First-principles data

DFT-r2SCAN run on La4Fe3O12 (P-1) finished: ΔEf = -2.7 eV atom⁻¹
DFT-HSE06 run on M-type LuTaO4 (C2/c) finished: ΔEf = -3.3 eV atom⁻¹